First-principles data

1. Au$_{2}$HgIn$_{2}$Sn in R3m: r²SCAN density 10.84 g/cm³, energy above the lowest-energy combination of other phases 17 meV atom⁻¹, cohesive energy 2.74 eV/atom, DOS at E$_{F}$ 0.33 per eV per atom
2. EuRhGa$_{3}$ in Cmcm: r²SCAN density 8.07 g/cm³, cohesive energy 3.92 eV/atom, DOS at E$_{F}$ 0.75 per eV per atom
3. BaAuZnSb$_{2}$ in I$\bar{4}$m2: r²SCAN+rVV10 density 7.95 g/cm³, energy above the lowest-energy combination of other phases 123 meV atom⁻¹, cohesive energy 3.22 eV/atom, DOS at E$_{F}$ 0.38 per eV per atom
4. Gd2Ir7 in R-3m: r²SCAN density 17.45 g/cm³, energy above the lowest-energy combination of other phases 35 meV atom⁻¹, cohesive energy 6.95 eV/atom, DOS at E$_{F}$ 0.81 per eV per atom
5. Li$_{2}$Dy$_{2}$O(PO$_{4}$)$_{2}$ in I$\bar{4}$2m: r²SCAN density 5.21 g/cm³
6. ordered Ba$_{0.5}$Sr$_{0.5}$I$_{2}$ in Imma: r²SCAN+rVV10 density 3.90 g/cm³, energy above the lowest-energy combination of other phases 81 meV atom⁻¹, cohesive energy 3.60 eV/atom
7. caesium hexafluoroantimonate in P6$_{3}$22: r²SCAN density 3.10 g/cm³, cohesive energy 3.83 eV/atom
8. Gd$_{2}$MnAu$_{2}$ in Immm: r²SCAN density 10.95 g/cm³, energy above the lowest-energy combination of other phases 91 meV atom⁻¹, cohesive energy 4.24 eV/atom, DOS at E$_{F}$ 0.75 per eV per atom
9. RbGaH2 in Pnma: r²SCAN density 3.29 g/cm³, energy above the lowest-energy combination of other phases -41 meV atom⁻¹, cohesive energy 2.37 eV/atom
10. V$_{2}$MoB$_{6}$ in R$\bar{3}$m: GGA-PBE density 5.85 g/cm³, energy above the lowest-energy combination of other phases 1 meV atom⁻¹, cohesive energy 6.71 eV/atom, DOS at E$_{F}$ 0.39 per eV per atom
11. SrHfF6 in Fm-3m: r²SCAN density 3.66 g/cm³, cohesive energy 5.81 eV/atom
12. Co$_{8}$FeS$_{8}$ in Fm$\bar{3}$m: r²SCAN density 5.72 g/cm³, cohesive energy 4.31 eV/atom, DOS at E$_{F}$ 0.34 per eV per atom